[DFT-LDA] orthorhombic IrNi5 (010) [#38], 6.4 Å slab: average DOS within approximately ±0.2 eV of the Fermi level = 1.862 states/eV per atom, spin polarization ratio near the Fermi energy = -49.98 %, maximum spin magnetic moment on a single atom = 0.783 μB
[DFT (PBEsol)] Rh2Pt3 [I4/mmm]: average DOS within approximately ±0.2 eV of the Fermi level = 1.753 states/eV per atom, isotropic shear modulus μ (Hill approximation) = 114.8 GPa, Hill Young's modulus EH = 304.4 GPa, c11 = 455.2 GPa, c12 = 187.9 GPa, c13 = 233.8 GPa
[DFT (PBEsol)] orthorhombic PdNi3B2 (110) [#42], 3.7 Å slab (remark: doubtful: the cells may differ in a second way, such as a distortion that only some of them made, so their differences needn't come from the stated change): average DOS within approximately ±0.2 eV of the Fermi level = 0.709 states/eV per atom
[DFT (PBEsol)] monoclinic La3Ni4Si2 (110) [#12], 14.9 Å slab: average DOS within approximately ±0.2 eV of the Fermi level = 0.806 states/eV per atom
[mBEEF] tetragonal Cr3Si4 [#139]: average DOS within approximately ±0.2 eV of the Fermi level = 0.361 states/eV per atom
[HSEsol] monoclinic Hf5CN4 (100) [#12], 13.9 Å slab: average DOS within approximately ±0.2 eV of the Fermi level = 0.209 states/eV per atom
[vdW-DF2] monoclinic NiV2S4 [#12]: average DOS within approximately ±0.2 eV of the Fermi level = 0.713 states/eV per atom
[HSE06 hybrid DFT] GaN, (110)-cut slab, thickness ≈ 8 Å, In substituted for the outermost Ga: average DOS within approximately ±0.2 eV of the Fermi level = 0.052 states/eV per atom
[HSE06 hybrid DFT] V5MoMn4 [P4/mmm], (101) surface, 11.3 Å film: average DOS within approximately ±0.2 eV of the Fermi level = 0.442 states/eV per atom
[MGGAC] HfTiPdCu [P4mm], (110) surface, 9.1 Å film: average DOS within approximately ±0.2 eV of the Fermi level = 0.695 states/eV per atom
[MS1] Sr2BiF2, (101)-cut slab, with a thickness of about 8 Å, orientation given in the ordered crystal's own axes: average DOS within approximately ±0.2 eV of the Fermi level = 0.254 states/eV per atom
[AM05] Sr2Pt2In [C2/c], (100) surface, 9.9 Å film: average DOS within approximately ±0.2 eV of the Fermi level = 0.511 states/eV per atom
[DFT (PBEsol)] rhombohedral YHfP2 [#166]: average DOS within approximately ±0.2 eV of the Fermi level = 0.349 states/eV per atom, average Fermi velocity = 6.897 10⁵ m/s, isotropic shear modulus μ (Hill approximation) = 76.38 GPa, Hill Young's modulus EH = 189.3 GPa, c11 = 217.1 GPa, c12 = 58.66 GPa
[DFT (PBEsol)] tetragonal Mg2Ir2Si (100) [#127], 6.1 Å slab: average DOS within approximately ±0.2 eV of the Fermi level = 0.574 states/eV per atom
[r2SCAN+SOC] tetragonal HfTaNb (100) [#107], 6.7 Å slab: average DOS within approximately ±0.2 eV of the Fermi level = 1.246 states/eV per atom
[SOGGA] tetragonal BaAl2Si2 (101) [#139], 16.0 Å slab: average DOS within approximately ±0.2 eV of the Fermi level = 0.302 states/eV per atom
[r2SCAN+D3(BJ)-ATM] hexagonal HfRhAs [#189]: average DOS within approximately ±0.2 eV of the Fermi level = 0.357 states/eV per atom
[HSE06 hybrid DFT] tetragonal SrFeRhAs2 [#119]: average DOS within approximately ±0.2 eV of the Fermi level = 0.298 states/eV per atom
[DFT (PBEsol)] SrPt4Ga2 [P42/mnm], (001) surface, 10.0 Å film (remark: doubtful): average DOS within approximately ±0.2 eV of the Fermi level = 0.394 states/eV per atom
[r2SCAN+D3(BJ)] tetragonal V5Al4 (110) [#139], 12.2 Å slab: average DOS within approximately ±0.2 eV of the Fermi level = 0.652 states/eV per atom
[r2SCAN meta-GGA] ZrAuIn, (10-10)-cut slab, ~12 Å thick, indexed on the ordered crystal's axes, outermost Au replaced by Pd: average DOS within approximately ±0.2 eV of the Fermi level = 0.713 states/eV per atom
[DFT (PBEsol)] tetragonal Ba2SrFeO6 (100) [#87], 11.8 Å slab: average DOS within approximately ±0.2 eV of the Fermi level = 0.491 states/eV per atom, spin polarization ratio near the Fermi energy = -90.00 %, maximum spin magnetic moment on a single atom = 2.225 μB
[r2SCAN meta-GGA] tetragonal Ti5Co4Cu (110) [#123], 8.3 Å slab (remark: doubtful): average DOS within approximately ±0.2 eV of the Fermi level = 0.648 states/eV per atom, spin polarization ratio near the Fermi energy = 17.93 %, maximum spin magnetic moment on a single atom = 1.442 μB
[HSE12] SrMnSi, (100) film, about 10 Å thick (on the ordered crystal's own axes), with Ca for the outermost Sr: average DOS within approximately ±0.2 eV of the Fermi level = 0.260 states/eV per atom, spin polarization ratio near the Fermi energy = 22.42 %, maximum spin magnetic moment on a single atom = 3.738 μB
[DFT-LDA] rhombohedral Cr3N2 [#167]: average DOS within approximately ±0.2 eV of the Fermi level = 0.989 states/eV per atom
[r2SCAN+SOC] rhombohedral Ti2RhC (11-20) [#166], 8.9 Å slab: average DOS within approximately ±0.2 eV of the Fermi level = 0.640 states/eV per atom
[HSE06 hybrid DFT] trigonal Hf4Sb2AsP (11-20) [#164], 3.8 Å slab: average DOS within approximately ±0.2 eV of the Fermi level = 0.390 states/eV per atom
[r2SCAN meta-GGA] SrLaAgIn, (110)-cut slab, thickness ≈ 8 Å, Al substituted for the outermost In: average DOS within approximately ±0.2 eV of the Fermi level = 0.761 states/eV per atom
[DFT-LDA] Pd3CuZn [Cmcm], (110) surface, 7.9 Å film (remark: doubtful): average DOS within approximately ±0.2 eV of the Fermi level = 0.544 states/eV per atom
[r2SCAN meta-GGA] monoclinic Ca2Pd2Bi (100) [#15], 4.9 Å slab (remark: doubtful): average DOS within approximately ±0.2 eV of the Fermi level = 0.563 states/eV per atom
[DFT (PBEsol)] rhombohedral Zr6RuIn (10-10) [#148], 11.7 Å slab: average DOS within approximately ±0.2 eV of the Fermi level = 1.169 states/eV per atom
[rVV10] Hf2Ti2Se5Te3 [Pm], sheet, 1 layer: average DOS within approximately ±0.2 eV of the Fermi level = 0.356 states/eV per atom